Formula  Symmetry  Theory  Result
nickel cobalt vanadium oxide NiCoV4O12  C2  r2SCAN+U  frequency of the softest optical mode at the Brillouin-zone center 80 cm^-1
Zn3Mn9O16  P-4m2  DFT (r2SCAN)  frequency of the softest optical mode at the Brillouin-zone center 92 cm^-1
bismuth iridium oxide Bi4Ir6O19  I23  DFT (r2SCAN)  frequency of the softest optical mode at the Brillouin-zone center 38 cm^-1; maximum zone-center phonon frequency without the nonanalytic correction 748 cm^-1
SrMnTeO6  P312  DFT (r2SCAN)  frequency of the softest optical mode at the Brillouin-zone center 127 cm^-1
KSbS2  P2_1/c  r2SCAN+rVV10  frequency of the softest optical mode at the Brillouin-zone center 32 cm^-1; max. Gamma-point phonon frequency (incl. LO/TO splitting) 360 cm^-1; average frequency of the IR-active modes 72 cm^-1
Mn3WO6  R-3  DFT (r2SCAN)  frequency of the softest optical mode at the Brillouin-zone center 73 cm^-1
Fe2O2(TeO3)  P21/c  r2SCAN+U  frequency of the softest optical mode at the Brillouin-zone center 83 cm^-1
calcium lanthanum germanide CaLaGe2  Amm2  DFT (r2SCAN)  frequency of the softest optical mode at the Brillouin-zone center 102 cm^-1; maximum zone-center phonon frequency without the nonanalytic correction 200 cm^-1
ScSbSe3  R3m  r2SCAN+rVV10  frequency of the softest optical mode at the Brillouin-zone center 54 cm^-1; max. Gamma-point phonon frequency (incl. LO/TO splitting) 286 cm^-1; average frequency of the IR-active modes 77 cm^-1
InSbTe3  R3m  r2SCAN+rVV10  frequency of the softest optical mode at the Brillouin-zone center 38 cm^-1; max. Gamma-point phonon frequency (incl. LO/TO splitting) 170 cm^-1; average frequency of the IR-active modes 62 cm^-1
BaNi2(AsO4)2  R-3  r2SCAN+U  frequency of the softest optical mode at the Brillouin-zone center 77 cm^-1
Ti2V2O7  P-1  DFT (r2SCAN)  frequency of the softest optical mode at the Brillouin-zone center 133 cm^-1
scandium indium telluride ScInTe3  R3m  r2SCAN+rVV10  frequency of the softest optical mode at the Brillouin-zone center 28 cm^-1; max. Gamma-point phonon frequency (incl. LO/TO splitting) 248 cm^-1; static dielectric constant perpendicular to the layers 11.49
tin sulfide SnS2  Fd-3m  r2SCAN+rVV10  frequency of the softest optical mode at the Brillouin-zone center 63 cm^-1; max. Gamma-point phonon frequency (incl. LO/TO splitting) 340 cm^-1; inverse effective dielectric constant (1/ε_∞ − 1/ε_0) 0.0748
X1-Gd2SiO5  -  DFT (r2SCAN)  frequency of the softest optical mode at the Brillouin-zone center 68 cm^-1
KNa2BaFeTi3Si4O18  P1  r2SCAN+U  frequency of the softest optical mode at the Brillouin-zone center 83 cm^-1
sulvanite-type Cu3NbTe4  -  r2SCAN+rVV10  frequency of the softest optical mode at the Brillouin-zone center 65 cm^-1; max. Gamma-point phonon frequency (incl. LO/TO splitting) 266 cm^-1
Ag2SiTe2Se  Cmc2_1  r2SCAN+rVV10  frequency of the softest optical mode at the Brillouin-zone center 20 cm^-1; max. Gamma-point phonon frequency (incl. LO/TO splitting) 392 cm^-1; highest principal value of the static permittivity tensor ε(0) 13.5
ordered Mg0.5Cd0.5Te  P-4m2  r2SCAN+rVV10  frequency of the softest optical mode at the Brillouin-zone center 43 cm^-1; max. Gamma-point phonon frequency (incl. LO/TO splitting) 284 cm^-1; average frequency of the IR-active modes 121 cm^-1
V2O3  C2/c  r2SCAN+U  frequency of the softest optical mode at the Brillouin-zone center 221 cm^-1
YPdGa  Pnma  DFT (r2SCAN)  frequency of the softest optical mode at the Brillouin-zone center 57 cm^-1; maximum zone-center phonon frequency without the nonanalytic correction 208 cm^-1
strontium cobalt oxide Sr2CoO3  Immm  r2SCAN+rVV10  frequency of the softest optical mode at the Brillouin-zone center 127 cm^-1; maximum zone-center phonon frequency without the nonanalytic correction 549 cm^-1
potassium molybdenum oxide K3MoO4  Pmn2_1  DFT (r2SCAN)  frequency of the softest optical mode at the Brillouin-zone center 51 cm^-1
MgCN2  R-3m  r2SCAN+rVV10  frequency of the softest optical mode at the Brillouin-zone center 266 cm^-1; max. Gamma-point phonon frequency (incl. LO/TO splitting) 2291 cm^-1